Simulation summary

- diamond cubic elemental silicon in #227, Mn_Si center, charge +1, 2 unpaired electrons, no free-carrier scattering, 1e20 defects/cm³: PBEsol (partly with r2SCAN force constants) + T-matrix and Boltzmann transport (remark: the same calculation in r2SCAN missed its lab check on dopants that give free carriers; leaves out scattering by the defect's spin or reorientation; from a small supercell, whose images affect the defect strongly; sensitive to a small gap between the defect's levels) lattice thermal conductivity at 300 K with defect scattering from the mass difference only 104 W/m·K, κ_lat at 300 K with the defect modeled as a pure force-constant perturbation 71.4 W/m·K
- ZnInGaO4 (IGZO) in #160, K_In center, ordered model, charge -2, no free-carrier scattering, 1e20 defects/cm³, averaged over directions: HSE06 (partly with r2SCAN force constants) + T-matrix and Boltzmann transport (remark: the same calculation in r2SCAN missed its lab check on dopants that give free carriers; the defect's scattering is probably a little low; the real, disordered material conducts heat much less well) lattice thermal conductivity at 300 K with a boundary scattering length of 20 nm 5.34 W/m·K, lattice thermal conductivity at 300 K with a boundary scattering length of 100 nm 9.29 W/m·K, lattice thermal conductivity at 300 K with a boundary scattering length of 1000 nm 15.2 W/m·K
- zinc-blende GaSb in F-43m, Mn on Ga's site, charge -1, 5 unpaired electrons, no free-carrier scattering, 1e20 defects/cm³: r2SCAN + T-matrix and Boltzmann transport (remark: this method missed its lab check on dopants that give free carriers; the defect's scattering is probably a little low; leaves out scattering by the defect's spin or reorientation) lattice thermal conductivity at 300 K with a boundary scattering length of 20 nm 3.88 W/m·K, lattice thermal conductivity at 300 K with a boundary scattering length of 100 nm 7.99 W/m·K, lattice thermal conductivity at 300 K with a boundary scattering length of 1000 nm 14.9 W/m·K
- corundum (aluminum(III) oxide), Cu_i center, charge +2, 1 unpaired electron, no free-carrier scattering, averaged over directions: PBEsol (partly with r2SCAN force constants) + T-matrix and Boltzmann transport (remark: the same calculation in r2SCAN missed its lab check on dopants that give free carriers; the defect's scattering is probably a little low; leaves out scattering by the defect's spin or reorientation; sensitive to a small gap between the defect's levels) lattice heat conductivity for 1 × 10¹⁷ defects per cubic centimetre at 300 K 36.4 W/m·K, κL at 300 K with 1 × 10¹⁸ defects/cm³ 36.2 W/m·K, κ_lat(300 K) at a defect concentration of 1×10¹⁹ cm⁻³ 34.5 W/m·K, phonon thermal conductivity at 300 K and a defect density of 1 × 10²⁰ cm⁻³ 25.3 W/m·K, lattice thermal conductivity κL (300 K, 1e21 defects/cm³) 11.7 W/m·K